Relaxed structures from a DFT study of a Si vacancy near the interface of SiO2 on the polar faces of 4H-SiC (model 3)

They can include metastable forms and reference structures, such as a clean host or a free molecule. Learned potentials proposed many of the starting structures, and made any amorphous part.

A periodic cell (C91H8O62Si118, charge +1, net moment 1 μB), relaxed in r2SCAN:
279
Lattice="11.0972 0 0 -0.4268 11.089 0 -0.2774 0.1456 26.3739" pbc="T T T"
C 4.116 4.478 0.608
C 3.265 7.466 0.592
C 8.024 0.771 0.674
C 5.021 1.508 0.704
C 10.122 2.996 0.737
C 7.129 3.746 0.682
C 5.5 9.625 0.681
C 0.028 0.038 0.751
C 1.951 2.168 0.763
C 1.149 5.203 0.755
C 9.291 5.945 0.802
C 6.305 6.687 0.766
C 0.323 8.152 0.795
C 8.501 8.964 0.819
C 2.404 10.392 0.842
Si 3.71 2.737 1.237
Si 9.761 1.247 1.275
Si 6.731 2.009 1.304
Si 0.717 3.483 1.343
Si 8.84 4.221 1.327
Si 5.841 4.959 1.306
Si 2.862 5.722 1.268
Si 8.022 7.184 1.339
Si 5.003 7.918 1.299
Si 4.18 10.864 1.276
Si -0.112 6.435 1.374
Si 2.019 8.637 1.37
Si 10.22 9.428 1.4
Si 7.165 10.165 1.364
Si 1.615 0.526 1.619
C 9.716 1.262 3.213
C 6.717 1.999 3.205
C 3.719 2.744 3.18
C 0.735 3.484 3.243
C 8.842 4.213 3.232
C 5.856 4.953 3.208
C 2.884 5.71 3.19
C 8.012 7.196 3.23
C 5.003 7.912 3.204
C 7.158 10.143 3.242
C 4.159 10.865 3.2
C -0.105 6.435 3.264
C 2.03 8.643 3.261
C 10.17 9.408 3.282
C 1.604 0.526 3.412
Si 6.291 0.274 3.835
Si 8.42 2.49 3.846
Si 5.437 3.231 3.828
Si 2.449 3.984 3.833
Si 7.57 5.458 3.841
Si 4.586 6.184 3.848
Si 6.717 8.408 3.841
Si 3.334 1.027 3.88
Si 0.303 1.777 3.906
Si 10.546 4.715 3.881
Si 1.606 6.921 3.875
Si 9.721 7.679 3.877
Si 3.734 9.14 3.854
Si 0.761 9.866 3.94
Si 8.873 10.633 3.868
C 6.287 0.255 5.745
C 2.451 3.982 5.741
C 7.576 5.468 5.736
C 6.717 8.404 5.736
C 3.322 1.026 5.77
C 0.309 1.775 5.788
C 8.407 2.494 5.785
C 5.45 3.225 5.768
C 10.536 4.717 5.795
C 4.606 6.172 5.765
C 1.611 6.923 5.772
C 9.72 7.683 5.771
C 3.734 9.138 5.751
C 0.759 9.884 5.817
C 8.862 10.633 5.764
Si 6.703 1.958 6.347
Si 1.6 0.539 6.397
Si 9.707 1.27 6.376
Si 3.728 2.756 6.363
Si 0.739 3.502 6.393
Si 8.811 4.239 6.413
Si 5.91 4.951 6.404
Si 2.895 5.696 6.386
Si -0.1 6.449 6.397
Si 8.011 7.193 6.367
Si 5.015 7.908 6.372
Si 2.034 8.645 6.408
Si 10.142 9.403 6.408
Si 7.154 10.114 6.351
Si 4.151 10.856 6.363
C 9.679 1.298 8.245
C 3.752 2.767 8.238
C 8.024 7.224 8.249
C 7.14 10.12 8.236
C 4.151 10.856 8.242
C 1.593 0.557 8.292
C 0.723 3.518 8.28
C 8.696 4.278 8.325
C 6.037 4.914 8.323
C 2.926 5.696 8.275
C -0.081 6.471 8.285
C 5.014 7.912 8.257
C 2.036 8.661 8.298
C 10.145 9.427 8.3
Si 8.014 0.72 8.835
Si 4.943 1.476 8.846
Si 10.978 0.061 8.935
Si 2.021 2.284 8.925
Si 10.074 3.029 8.893
Si 4.228 4.468 8.909
Si 1.195 5.236 8.922
Si 9.298 6.008 8.898
Si 6.338 6.722 8.883
Si 3.314 7.424 8.927
Si 8.454 8.919 8.924
Si 5.436 9.63 8.88
Si 2.437 10.389 8.917
C 7.269 4.177 8.973
Si 0.33 8.196 8.951
C 7.184 3.851 10.489
C 7.99 0.794 10.681
C 5.004 1.549 10.7
C 6.325 6.752 10.748
C 10.978 0.085 10.835
C 2.046 2.303 10.821
C 10.145 3.012 10.755
C 4.154 4.501 10.785
C 1.18 5.257 10.816
C 9.329 6.024 10.771
C 3.302 7.443 10.833
C 8.455 8.93 10.829
C 5.439 9.661 10.755
C 2.455 10.422 10.802
C 0.339 8.231 10.867
Si 6.732 2.09 11.17
Si 8.886 4.288 11.284
Si 5.884 5.021 11.28
Si 1.606 0.575 11.44
Si 9.665 1.318 11.413
Si 0.74 3.534 11.414
Si 8.028 7.186 11.45
Si 5.023 7.936 11.395
Si 7.145 10.155 11.372
Si 4.176 10.903 11.375
Si 3.763 2.799 11.457
Si 2.876 5.715 11.482
Si -0.078 6.502 11.474
Si 2.053 8.712 11.495
Si 10.15 9.457 11.521
C 6.725 2.063 12.99
C 8.9 4.288 13.103
C 5.868 5.016 13.093
C 7.141 10.149 13.239
C 4.198 10.921 13.25
C 1.606 0.612 13.316
C 9.605 1.326 13.33
C 0.708 3.542 13.287
C 5.031 7.911 13.262
C 3.798 2.801 13.429
C 2.874 5.698 13.438
C -0.056 6.514 13.391
C 8.03 7.143 13.372
C 2.085 8.75 13.42
C 10.154 9.488 13.477
Si 6.334 0.394 13.718
Si 0.236 1.819 13.835
Si 8.28 2.687 13.82
Si 6.74 8.39 13.844
Si 3.363 1.048 13.911
Si 5.653 3.33 13.851
Si 10.509 4.784 13.882
Si 7.538 5.292 13.874
Si 4.645 6.164 13.859
Si 2.39 3.936 14.039
Si 1.661 7.024 14.042
Si 9.72 7.712 14.027
Si 3.858 9.195 13.953
Si 8.776 10.692 13.991
Si 0.809 10.018 14.068
C 7.159 3.737 15.076
O 6.475 0.658 15.327
O 0.082 1.881 15.445
O 3.43 0.856 15.53
O 10.179 4.833 15.505
O 4.895 5.957 15.464
H 9.709 7.683 15.509
O 6.702 8.306 15.467
O 4.217 9.19 15.579
O 8.445 10.717 15.618
O 2.051 3.644 15.664
O 1.797 7.24 15.67
O 1.016 10.264 15.709
H 7.161 3.713 16.161
Si 7.096 11.171 16.425
Si 1.01 2.659 16.516
Si 5.535 8.794 16.485
Si 2.408 0.181 16.593
Si 10.504 4.897 17.093
Si 4.728 6.072 17.066
Si 1.876 6.768 17.222
O 6.259 10.031 17.24
O 1.708 1.46 17.326
O 7.902 1.254 17.447
O -0.001 3.445 17.501
O 0.59 5.888 17.45
O 3.189 5.876 17.457
O 5.2 7.574 17.489
O 5.536 4.9 17.803
O 2.733 10.537 17.804
O 9.324 5.506 18.023
O 1.843 7.845 18.424
Si 7.609 1.687 18.959
O 7.049 3.2 19.02
Si 5.732 4.121 19.209
O 10.519 7.646 19.422
Si 2.594 10.534 19.421
Si 9.629 6.273 19.452
O 4.471 3.185 19.607
O 6.54 0.69 19.677
Si 0.92 8.219 19.719
O 9.006 1.609 19.774
O 1.17 9.83 19.828
O 3.846 9.616 19.911
O 3.079 0.944 20.049
O 8.182 6.677 20.025
O 5.977 5.226 20.359
O 10.426 5.17 20.352
O 5.889 7.878 20.52
Si 3.857 2.191 20.745
Si 6.776 6.558 20.804
Si 4.783 8.941 21.044
O 1.365 7.622 21.17
Si 6.287 0.61 21.291
Si 9.063 1.684 21.384
O 5.04 1.562 21.659
O 2.928 3.055 21.74
O 9.432 3.178 21.831
Si 10.364 4.491 21.817
O 5.583 10.171 21.753
O 10.128 0.642 22.001
O 7.613 1.236 21.979
O 2.812 5.7 22.095
O 3.817 8.14 22.054
Si 2.476 7.276 22.297
O 0.704 4.148 22.443
O 7.109 6.39 22.386
Si 2.305 4.254 22.617
O 9.645 5.558 22.775
O 8.737 9.621 23.261
Si 8.261 5.988 23.437
Si 9.498 11.044 23.441
O 2.016 7.585 23.861
O -0.131 11.009 24.117
O 2.711 4.177 24.204
O 8.671 7.262 24.328
Si 8.059 8.725 24.426
O 9.029 0.816 24.469
O 7.779 4.896 24.503
O 6.451 8.6 24.532
O 5.283 4.123 24.616
O 7.139 2.414 24.672
O 3.954 9.1 24.696
O 5.955 11.088 24.674
O 4.08 6.394 24.769
Si 3.163 7.717 25.05
Si 3.916 4.809 25.106
Si 7.591 0.975 25.189
Si 6.762 3.866 25.196
Si 5.383 9.656 25.193
Si 0.815 0.38 25.563
O 1.359 1.954 25.716
O 8.539 9.426 25.797
O 1.735 10.531 25.793
H 4.749 1.64 25.978
H 9.878 3.168 26.012
H 0.82 5.343 26.029
H 6.043 6.827 26.044
H 9.051 6.098 26.086
H 0.042 8.3 26.07

A periodic cell (C91H8O62Si118, charge -1, net moment 1 μB), relaxed in r2SCAN:
279
Lattice="11.0972 0 0 -0.4268 11.089 0 -0.2774 0.1456 26.3739" pbc="T T T"
C 4.116 4.478 0.62
C 3.265 7.468 0.596
C 8.023 0.774 0.694
C 5.025 1.509 0.727
C 10.12 2.996 0.75
C 7.129 3.745 0.699
C 5.503 9.626 0.694
C 0.028 0.042 0.762
C 1.955 2.172 0.777
C 1.149 5.204 0.758
C 9.29 5.942 0.809
C 6.304 6.685 0.774
C 0.322 8.154 0.801
C 8.501 8.968 0.836
C 2.408 10.395 0.853
Si 9.759 1.252 1.309
Si 3.715 2.736 1.271
Si 5.843 4.958 1.335
Si 2.86 5.722 1.284
Si 5.006 7.918 1.318
Si 4.185 10.868 1.31
Si 6.73 2.01 1.351
Si 0.717 3.483 1.358
Si 8.84 4.219 1.356
Si -0.113 6.435 1.386
Si 8.023 7.184 1.356
Si 2.019 8.641 1.383
Si 10.222 9.431 1.42
Si 7.165 10.17 1.398
Si 1.619 0.528 1.635
C 9.714 1.265 3.232
C 6.72 2.001 3.236
C 3.726 2.746 3.198
C 0.735 3.486 3.245
C 8.84 4.209 3.244
C 5.855 4.949 3.221
C 2.885 5.712 3.192
C 8.012 7.197 3.235
C 5.004 7.912 3.21
C 4.17 10.868 3.223
C -0.105 6.435 3.267
C 2.032 8.644 3.264
C 10.171 9.409 3.291
C 7.155 10.149 3.266
C 1.609 0.526 3.419
Si 2.45 3.984 3.846
Si 6.3 0.294 3.912
Si 3.341 1.03 3.905
Si 0.305 1.778 3.92
Si 8.409 2.489 3.92
Si 5.45 3.224 3.904
Si 10.541 4.713 3.893
Si 7.57 5.455 3.858
Si 4.589 6.182 3.863
Si 1.605 6.922 3.883
Si 9.722 7.679 3.889
Si 6.719 8.41 3.859
Si 3.737 9.143 3.871
Si 8.873 10.637 3.894
Si 0.763 9.869 3.953
C 2.442 3.99 5.736
C 7.575 5.46 5.742
C 6.722 8.392 5.74
C 6.293 0.248 5.806
C 3.331 1.028 5.781
C 0.326 1.774 5.786
C 8.397 2.486 5.82
C 5.463 3.215 5.806
C 10.533 4.718 5.796
C 4.604 6.174 5.769
C 1.607 6.924 5.771
C 9.72 7.681 5.773
C 3.73 9.133 5.754
C 0.762 9.884 5.82
C 8.868 10.632 5.777
Si 1.614 0.541 6.407
Si 9.715 1.283 6.392
Si 3.736 2.772 6.377
Si 0.737 3.503 6.395
Si 8.803 4.208 6.411
Si 5.902 4.925 6.402
Si 2.893 5.697 6.385
Si -0.103 6.444 6.397
Si 8.01 7.179 6.37
Si 5.016 7.906 6.375
Si 2.036 8.645 6.413
Si 10.144 9.403 6.415
Si 7.154 10.111 6.378
Si 4.163 10.855 6.389
Si 6.692 1.871 6.761
C 3.637 2.802 8.241
C 8.033 7.2 8.248
C 7.17 10.075 8.247
C 1.622 0.542 8.294
C 9.8 1.266 8.252
C 0.696 3.526 8.279
C 8.687 4.254 8.326
C 6.026 4.91 8.323
C 2.917 5.708 8.271
C -0.086 6.462 8.282
C 5.016 7.913 8.257
C 2.029 8.653 8.299
C 10.156 9.411 8.301
C 4.136 10.833 8.251
Si 8.051 0.778 8.663
Si 4.955 1.554 8.676
Si -0.081 0.05 8.924
Si 1.993 2.29 8.912
Si 10.074 3.007 8.879
Si 4.202 4.461 8.891
Si 1.19 5.23 8.91
Si 9.296 5.984 8.886
Si 6.336 6.718 8.87
Si 3.314 7.43 8.915
Si 0.331 8.186 8.941
Si 8.457 8.905 8.914
Si 5.451 9.648 8.862
Si 2.457 10.385 8.908
C 7.258 4.17 8.963
C 7.181 3.855 10.479
C 7.994 0.811 10.603
C 5.009 1.566 10.629
C 10.146 3.012 10.748
C 6.327 6.754 10.741
C 5.445 9.668 10.742
C -0.111 0.076 10.831
C 2.037 2.3 10.816
C 4.149 4.505 10.774
C 1.181 5.255 10.811
C 9.331 6.021 10.765
C 3.305 7.446 10.826
C 8.463 8.926 10.823
C 2.456 10.421 10.799
C 0.344 8.226 10.863
Si 6.729 2.077 11.109
Si 8.885 4.282 11.266
Si 5.881 5.021 11.257
Si 7.158 10.183 11.317
Si 4.183 10.932 11.321
Si 1.607 0.573 11.425
Si 9.651 1.308 11.365
Si 3.772 2.784 11.406
Si 0.738 3.529 11.398
Si 8.03 7.188 11.431
Si 5.029 7.949 11.372
Si 2.878 5.716 11.462
Si -0.077 6.5 11.459
Si 2.057 8.716 11.478
Si 10.153 9.455 11.503
C 6.727 2.062 12.95
C 8.904 4.289 13.093
C 5.868 5.017 13.077
C 5.035 7.916 13.247
C 7.147 10.158 13.207
C 4.202 10.928 13.221
C 1.609 0.612 13.311
C 9.606 1.325 13.305
C 0.709 3.542 13.28
C 3.8 2.8 13.407
C 2.876 5.7 13.43
C -0.055 6.514 13.383
C 8.031 7.143 13.361
C 2.088 8.75 13.415
C 10.157 9.486 13.472
Si 6.338 0.4 13.679
Si 0.234 1.817 13.813
Si 8.278 2.68 13.784
Si 5.653 3.323 13.813
Si 4.649 6.168 13.835
Si 6.746 8.402 13.811
Si 3.37 1.05 13.885
Si 10.512 4.783 13.865
Si 7.537 5.29 13.855
Si 3.862 9.205 13.922
Si 2.397 3.933 14.014
Si 1.662 7.023 14.025
Si 9.72 7.712 14.012
Si 8.777 10.696 13.962
Si 0.81 10.018 14.053
C 7.155 3.724 15.05
O 6.474 0.66 15.3
O 0.081 1.879 15.431
O 6.708 8.327 15.443
O 3.439 0.857 15.513
O 10.2 4.842 15.502
O 4.897 5.967 15.45
H 9.709 7.677 15.497
O 4.215 9.196 15.562
O 8.448 10.725 15.602
O 2.059 3.644 15.654
O 1.788 7.228 15.667
O 1.022 10.258 15.704
H 7.155 3.689 16.135
Si 7.094 11.177 16.392
Si 1.016 2.656 16.49
Si 5.539 8.806 16.453
Si 2.416 0.182 16.567
Si 4.74 6.086 17.044
Si 10.523 4.894 17.083
Si 1.883 6.767 17.211
O 6.257 10.042 17.222
O 1.713 1.459 17.311
O 7.895 1.252 17.436
O 0.011 3.438 17.493
O 0.609 5.876 17.481
O 3.205 5.89 17.462
O 5.216 7.587 17.471
O 5.546 4.914 17.795
O 2.741 10.547 17.792
O 9.343 5.5 18.024
O 1.85 7.85 18.416
Si 7.607 1.683 18.945
O 7.052 3.2 19.018
Si 5.739 4.13 19.194
Si 9.643 6.273 19.446
O 10.529 7.651 19.424
Si 2.601 10.541 19.404
O 4.476 3.197 19.601
O 6.534 0.695 19.672
Si 0.933 8.222 19.712
O 9.002 1.597 19.77
O 1.178 9.836 19.82
O 3.849 9.623 19.906
O 3.084 0.951 20.04
O 8.193 6.68 20.016
O 5.987 5.232 20.349
O 10.434 5.18 20.363
O 5.902 7.886 20.513
Si 3.857 2.201 20.735
Si 6.787 6.563 20.797
Si 4.789 8.945 21.036
O 1.378 7.633 21.167
Si 6.284 0.618 21.286
Si 9.063 1.679 21.381
O 5.036 1.57 21.653
O 2.926 3.064 21.728
O 5.585 10.179 21.744
O 9.441 3.174 21.814
Si 10.366 4.492 21.824
O 10.118 0.638 22.009
O 7.606 1.248 21.972
O 3.829 8.137 22.043
O 2.808 5.704 22.092
Si 2.484 7.282 22.302
O 0.706 4.15 22.448
O 7.115 6.391 22.376
Si 2.31 4.258 22.625
O 9.636 5.546 22.785
O 8.741 9.623 23.273
Si 8.252 5.986 23.447
Si 9.494 11.05 23.461
O 2.025 7.596 23.859
O -0.132 11.027 24.128
O 2.719 4.175 24.203
O 8.667 7.267 24.323
Si 8.055 8.73 24.441
O 9.016 0.823 24.472
O 7.759 4.896 24.503
O 6.448 8.605 24.529
O 5.28 4.12 24.626
O 7.138 2.416 24.683
O 3.962 9.097 24.698
O 5.957 11.089 24.685
O 4.07 6.389 24.766
Si 3.916 4.806 25.129
Si 3.167 7.718 25.068
Si 7.586 0.979 25.22
Si 6.756 3.862 25.224
Si 5.384 9.659 25.217
Si 0.816 0.387 25.585
O 1.363 1.96 25.722
O 8.528 9.431 25.807
O 1.74 10.539 25.798
H 4.758 1.643 26.002
H 9.87 3.163 26.025
H 0.82 5.344 26.033
H 9.05 6.087 26.094
H 6.043 6.82 26.053
H 0.04 8.306 26.077

A periodic cell (C91H8O62Si118), relaxed in r2SCAN:
279
Lattice="11.0972 0 0 -0.4268 11.089 0 -0.2774 0.1456 26.3739" pbc="T T T"
C 4.132 4.469 0.62
C 3.284 7.457 0.596
C 0.05 0.029 0.746
C 8.043 0.763 0.674
C 5.041 1.5 0.713
C 10.144 2.988 0.733
C 7.145 3.737 0.686
C 5.52 9.615 0.683
C 1.975 2.161 0.773
C 1.169 5.196 0.757
C 9.311 5.939 0.793
C 6.321 6.674 0.774
C 0.343 8.143 0.795
C 8.521 8.957 0.82
C 2.425 10.382 0.838
Si 9.784 1.238 1.275
Si 6.75 2 1.32
Si 3.735 2.728 1.263
Si 0.738 3.475 1.348
Si 8.861 4.216 1.325
Si 5.859 4.945 1.327
Si 2.88 5.713 1.282
Si 8.042 7.175 1.342
Si 5.022 7.908 1.309
Si 4.199 10.855 1.285
Si -0.094 6.427 1.377
Si 2.039 8.63 1.377
Si 10.241 9.42 1.404
Si 7.185 10.157 1.371
Si 1.637 0.516 1.621
C 9.745 1.25 3.2
C 6.747 1.986 3.211
C 3.751 2.736 3.202
C 0.758 3.478 3.243
C 8.863 4.209 3.219
C 5.873 4.934 3.225
C 2.902 5.702 3.197
C 8.03 7.185 3.227
C 5.019 7.901 3.208
C 7.177 10.132 3.241
C 4.179 10.856 3.201
C -0.087 6.427 3.264
C 2.049 8.635 3.264
C 10.19 9.399 3.28
C 1.63 0.515 3.409
Si 8.454 2.482 3.844
Si 2.473 3.974 3.847
Si 7.588 5.446 3.845
Si 6.734 8.398 3.843
Si 6.313 0.266 3.854
Si 3.358 1.019 3.893
Si 0.329 1.768 3.904
Si 5.479 3.203 3.884
Si 10.562 4.707 3.882
Si 4.605 6.171 3.861
Si 1.622 6.914 3.882
Si 9.737 7.671 3.879
Si 3.753 9.136 3.864
Si 0.78 9.86 3.944
Si 8.892 10.626 3.868
C 6.307 0.232 5.74
C 8.471 2.489 5.737
C 2.476 3.975 5.749
C 7.587 5.455 5.737
C 6.73 8.383 5.729
C 3.345 1.021 5.777
C 0.348 1.768 5.776
C 5.519 3.171 5.833
C 10.549 4.713 5.795
C 4.618 6.157 5.775
C 1.621 6.92 5.776
C 9.729 7.676 5.769
C 3.746 9.136 5.759
C 0.772 9.881 5.817
C 8.879 10.627 5.758
Si 1.626 0.536 6.402
Si 9.747 1.27 6.367
Si 3.766 2.749 6.387
Si 0.756 3.495 6.395
Si 8.815 4.216 6.401
Si 5.921 4.92 6.416
Si 2.904 5.691 6.393
Si -0.095 6.443 6.396
Si 8.018 7.179 6.364
Si 5.025 7.9 6.374
Si 2.046 8.644 6.412
Si 10.152 9.4 6.406
Si 7.163 10.097 6.35
Si 4.179 10.863 6.377
Si 6.855 1.862 6.504
C 9.739 1.284 8.231
C 8.018 7.215 8.246
C 7.145 10.102 8.227
C 1.607 0.557 8.294
C 3.699 2.79 8.259
C 0.701 3.525 8.281
C 8.637 4.228 8.325
C 6.022 4.92 8.343
C 2.908 5.71 8.28
C -0.101 6.46 8.283
C 5.005 7.921 8.259
C 2.029 8.665 8.3
C 10.146 9.422 8.294
C 4.156 10.882 8.254
Si 7.965 0.806 8.628
Si 10.988 0.062 8.92
Si 4.92 1.543 8.885
Si 2.004 2.294 8.927
Si 10.059 3.013 8.884
Si 4.193 4.479 8.914
Si 1.179 5.236 8.919
Si 9.271 5.992 8.891
Si 6.326 6.736 8.884
Si 3.303 7.435 8.926
Si 0.32 8.195 8.944
Si 8.444 8.927 8.91
Si 5.439 9.656 8.87
Si 2.447 10.401 8.914
C 7.197 4.156 8.99
C 7.15 3.878 10.499
C 7.951 0.837 10.583
C 4.958 1.576 10.743
C 10.126 3.025 10.748
C 6.306 6.768 10.749
C 5.42 9.681 10.75
C 10.962 0.091 10.825
C 2.02 2.314 10.828
C 4.128 4.514 10.795
C 1.162 5.265 10.817
C 9.31 6.03 10.764
C 3.286 7.455 10.835
C 8.441 8.944 10.818
C 2.439 10.431 10.804
C 0.325 8.237 10.863
Si 6.707 2.095 11.157
Si 8.865 4.295 11.278
Si 5.854 5.04 11.284
Si 7.132 10.198 11.32
Si 1.585 0.584 11.434
Si 9.625 1.324 11.363
Si 0.717 3.542 11.409
Si 8.011 7.202 11.438
Si 5.007 7.959 11.388
Si 4.154 10.923 11.376
Si 3.732 2.81 11.474
Si 2.856 5.728 11.482
Si -0.096 6.51 11.464
Si 2.037 8.723 11.49
Si 10.133 9.467 11.505
C 6.711 2.07 12.986
C 8.883 4.298 13.1
C 5.848 5.027 13.097
C 7.128 10.171 13.206
C 1.588 0.621 13.315
C 9.584 1.335 13.299
C 0.688 3.552 13.288
C 5.014 7.926 13.259
C 4.18 10.928 13.257
C 3.776 2.816 13.449
C 2.854 5.711 13.447
C -0.076 6.525 13.383
C 8.013 7.156 13.362
C 2.067 8.758 13.425
C 10.137 9.498 13.467
Si 6.32 0.403 13.706
Si 0.211 1.826 13.816
Si 8.265 2.692 13.808
Si 5.637 3.337 13.846
Si 6.727 8.412 13.819
Si 3.345 1.058 13.913
Si 10.492 4.796 13.874
Si 7.521 5.304 13.868
Si 4.628 6.179 13.856
Si 2.368 3.945 14.046
Si 1.637 7.033 14.04
Si 9.701 7.724 14.015
Si 3.841 9.206 13.953
Si 8.758 10.706 13.964
Si 0.788 10.026 14.061
C 7.147 3.743 15.071
O 6.456 0.657 15.322
O 0.048 1.881 15.43
O 6.694 8.341 15.446
O 3.404 0.864 15.536
O 10.181 4.864 15.506
O 4.887 5.977 15.464
H 9.691 7.695 15.498
O 4.197 9.187 15.588
O 8.433 10.73 15.599
O 2.013 3.651 15.674
O 1.75 7.232 15.678
O 0.992 10.265 15.708
H 7.148 3.716 16.156
Si 7.087 11.178 16.409
Si 0.968 2.655 16.506
Si 5.531 8.808 16.474
Si 2.378 0.185 16.588
Si 10.497 4.903 17.092
Si 4.732 6.09 17.062
Si 1.863 6.768 17.225
O 6.255 10.041 17.238
O 1.666 1.458 17.324
O 7.896 1.259 17.438
O -0.051 3.432 17.494
O 0.608 5.851 17.496
O 3.194 5.904 17.463
O 5.22 7.586 17.488
O 5.532 4.912 17.804
O 2.707 10.548 17.804
O 9.32 5.529 18.019
O 1.827 7.853 18.424
Si 7.608 1.689 18.948
O 7.05 3.205 19.017
Si 5.733 4.126 19.203
O 10.514 7.656 19.436
Si 2.587 10.54 19.42
Si 9.627 6.281 19.451
O 4.472 3.19 19.606
O 6.536 0.697 19.671
Si 0.918 8.222 19.728
O 9.005 1.601 19.765
O 1.169 9.833 19.846
O 3.844 9.625 19.902
O 8.179 6.685 20.025
O 3.077 0.95 20.052
O 5.98 5.226 20.36
O 10.419 5.173 20.35
O 5.883 7.879 20.512
Si 3.859 2.196 20.745
Si 6.774 6.562 20.802
Si 4.781 8.946 21.035
O 1.365 7.619 21.176
Si 6.289 0.614 21.285
Si 9.07 1.673 21.375
O 5.043 1.566 21.657
O 2.933 3.059 21.742
O 5.585 10.175 21.742
O 9.449 3.164 21.818
Si 10.366 4.487 21.813
O 10.132 0.63 21.993
O 7.617 1.235 21.971
O 3.815 8.148 22.045
O 2.822 5.702 22.095
Si 2.482 7.276 22.302
O 0.709 4.159 22.437
O 7.106 6.399 22.383
Si 2.312 4.259 22.623
O 9.631 5.539 22.773
O 8.763 9.613 23.261
Si 8.253 5.985 23.437
Si 9.515 11.041 23.442
O 2.032 7.58 23.867
O -0.111 11.022 24.111
O 2.712 4.179 24.208
O 8.685 7.257 24.318
Si 8.078 8.721 24.427
O 9.037 0.809 24.461
O 7.755 4.902 24.501
O 6.47 8.599 24.527
O 5.279 4.092 24.623
O 7.161 2.412 24.67
O 3.977 9.084 24.694
O 5.968 11.083 24.675
O 4.092 6.379 24.769
Si 3.923 4.796 25.121
Si 3.182 7.706 25.061
Si 7.604 0.97 25.195
Si 6.763 3.854 25.206
Si 5.4 9.65 25.201
Si 0.84 0.374 25.566
O 1.394 1.944 25.721
O 8.56 9.418 25.796
O 1.755 10.516 25.786
H 4.765 1.638 25.987
H 9.904 3.162 26.008
H 0.843 5.338 26.032
H 9.076 6.099 26.078
H 6.055 6.805 26.053
H 0.065 8.293 26.071
